Calculated properties

According to hybrid DFT (HSE06), MgCd2ZnS3Te (space group Pm) (remark: doubtful: it includes the strain energy of another functional's geometry) has an energy of mixing from Cd3ZnS3Te and Mg3ZnS3Te in the Pm structure of 6.359 meV/atom.